Calculated properties

* Cl on O's site in a stack of monoclinic HfO2(010) between W(110) electrodes with 5.6 more O per nm², 2.1 Å from the electrode's outer plane at interface 1, at a site bonded to 2 Hf + 2 W, 9.4×10¹³ per cm²: DFT-PBEsol (remark: one site in one model; the defect moves or rebonds away from this site; includes another atom's leaving its site; includes a wider rearrangement of the stack; only its sign was checked against measurements) change in n-type Schottky barrier height, ΔSBH_n (positive with rising EWF) -0.20 eV
* isolated slab with 5 metal-atom layers built from bulk P42/nmc ZrO2 in the (101) orientation, indexed with a = 3.6 Å, b = 3.6 Å, c = 5.2 Å, (2×1) surface cell, unpassivated: r2SCAN+rVV10 (remark: not checked against measurements) specific surface energy (mean of both faces) 1.46 J/m², E_rel (reference: bulk monoclinic P21/c) 475.4 meV per cation, E(parent bulk) − E(monoclinic P21/c bulk) 60.9 meV per cation, size of the vacuum-level shift from one face to the other 0.00 eV
* loss of one Br atom from adsorbed MoOBr to the Mo(321) surface, leaving MoO* and Br*: rev-vdW-DF2 (remark: this method puts whole depositions too far uphill) energy of reaction with all species adsorbed separately -0.34 eV
* fragmentation pathway [IrBr(CO)]⁺ → Ir(CO) + [Br]⁺ (gas phase): ωB97M-V//ωB97X-D3(BJ) (remark: not checked against measurements) D(0 K) 5.56 eV
* an extra Co atom in amorphous CaMgSi2O6, charge +1, mean over cells' lowest sites: DFT-r2SCAN (remark: a learned potential made the glass) Co Bader charge 0.77 e, M_tot 2 μ_B
* tungsten at the coincidence-lattice interface between Mo(110) and the N-terminated (000-1) face of wurtzite-structure AlN, area per solute 0.84 nm², supercell with 6:5 surface cells, rotation angle 19.5°, in-plane strains in AlN of 1.4% and -0.6%: DFT-PBEsol (remark: the same calculation in r2SCAN missed its lab check; an idealized interface, with no sites tried inside the AlN; includes a transfer of charge that parted faces wouldn't have) Rice-Wang strengthening energy per solute atom (positive = strengthening, negative = embrittling), solute remaining on the AlN surface -2.59 eV
* substitutional Ag on one Al site 4.7 Å below the Al-terminated θ-CuAl2(001) surface: RPBE on rescaled rev-vdW-DF2 geometries (remark: the same calculation in rev-vdW-DF2 missed its lab check on pure metals) reaction energy ΔE for host + Ag(s) → Ag-substituted host + Al(s) 0.41 eV
* α-quartz SiO2 [P3_221], Mg_Si-N_O pair, charge -1, spin 1, about C1 symmetry, nucleus: O with 2 Si at 1.60 to 1.62 Å, 2.69 Å from the atom with the most spin: DFT-HSE06 ¹⁷O HFC principal value Aii (lowest in magnitude) 0.99 MHz, ¹⁷O A-tensor eigenvalue of intermediate magnitude 2.14 MHz, ¹⁷O principal hyperfine coupling constant (largest in magnitude) -6.83 MHz, core spin-polarisation contribution to A_iso(¹⁷O) 2.50 MHz